Computed values

1. Y3Sc2 (space group R-3m, No. 166), neutral Y_Sc defect, 35-atom cell: DFT-LDA density of states within about 0.4 eV of the Fermi level 1.705 states/eV per atom
2. Ca2Pd3Ga (space group R-3m), Ta substituting for Ca, 12.5% Ta: DFT-LDA density of states within about 0.4 eV of the Fermi level 0.513 states/eV per atom
3. Rh5Al (space group Cmmm, No. 65), Pb_Al defect, 1 in 6: HSE03 density of states within about 0.4 eV of the Fermi level 0.814 states/eV per atom
4. Ba2Ag3Al4Sn (space group P-4m2, No. 115), neutral Ag_Al defect (site 2 of 3), 30-atom cell: HSE06 hybrid DFT density of states within about 0.4 eV of the Fermi level 0.450 states/eV per atom
5. alpha-Sr2VO4 (space group I4/mmm), Mg substituting for V, 1 in 5: r2SCAN meta-GGA density of states within about 0.4 eV of the Fermi level 0.188 states/eV per atom, spin polarisation near the Fermi level 89.94 %, net spin moment of the cell 2 μB, largest spin moment on one atom 0.437 μB
6. Mg4Rh3Ni (space group R-3m), neutral Rh vacancy (8-fold site), 32-atom cell: r2SCAN meta-GGA density of states within about 0.4 eV of the Fermi level 0.552 states/eV per atom
7. Ba3RuFe2O9 (space group P-3m1, No. 164): r2SCAN meta-GGA density of states within about 0.4 eV of the Fermi level 0.198 states/eV per atom, spin polarisation near the Fermi level 40.78 %, largest spin moment on one atom 3.678 μB
8. Sc4CSeS2 (space group I4/mmm, No. 139): HSE06 hybrid DFT density of states within about 0.4 eV of the Fermi level 0.299 states/eV per atom, shear modulus (Hill average) 77.33 GPa, Young's modulus (Hill average) 187.2 GPa, elastic constant C11 260.1 GPa, elastic constant C12 35.50 GPa, elastic constant C13 37.86 GPa